First-principles data

According to DFT-LDA, VK3O4 in Imm2 has an electron band mass of 0.68 m_e.

At the GGA-PBEsol level, PbHfGe2O8 in Cmm2 shows an electron band mass of 0.22 m_e.

At the r²SCAN level, Al4Ga2P3Sb3 in P-4m2 shows an electron band mass of 0.19 m_e.

At the r²SCAN level, CaPb2Te3 in Immm shows an electron band mass of 0.17 m_e.

At the mTASK level, LaBaH5 in C2/c shows an electron band mass of 1.54 m_e.

According to TASK, KB2SbO6 in R-3 (remark: doubtful) has an electron band mass of 1.08 m_e.

According to LAK, CsNCO in R3m has an electron band mass of 0.59 m_e.

According to r²SCAN, Li2HgSiSe4 in I-4 has an electron band mass of 0.29 m_e.